We ran DFT-LDA on monoclinic ordered Sb2Se0.5Te2.5 in C2/m and found that its lattice parameter a is 19.71 Å, its unit-cell parameter b is 4.211 Å, its cell parameter along the c axis is 7.287 Å, its density ρ is 6.660 g/cm3, its average nearest-neighbor distance ⟨dNN⟩ is 2.991 Å and its angle between the a and c axes of the conventional cell is 97.06 °. We ran GGA-PBE on Si substituting for N (site 1 of 6) in GaAlN2 in P3m1 (5.56% Si) and found that its lattice parameter a is 3.206 Å, its cell parameter along the c axis is 15.76 Å, its average nearest-neighbor distance at the 4-coordinate dopant site is 2.273 Å and its per-atom volume change ΔV/V0 is 4.460 %.